Within r2SCAN molecular dynamics, the recoil ejection of SiCl from the surface of hydrogen-terminated silicon (111) surface (one H per topmost atom) after replacing 7.8 hydrogen atoms per square nanometer with chlorine (single trajectory, recoil energy 8.435 eV, whole SiCl group kicked along the outward surface normal, 3 Si–Si bonds to the surface, group's Si atom 2.06 Å below the topmost atom, 1.15 nm² cell, 0 K) is found to have a F_restoring on SiCl at t = 10.16 fs of 3.18 eV/Å, a F_restoring on SiCl at t = 21.43 fs of 4.51 eV/Å, a F_restoring on SiCl at t = 36.61 fs of 3.81 eV/Å, a F_restoring on SiCl at t = 53.55 fs of 1.89 eV/Å, a F_restoring on SiCl at t = 78.44 fs of 1.10 eV/Å and a F_restoring on SiCl at t = 106.33 fs of 0.57 eV/Å.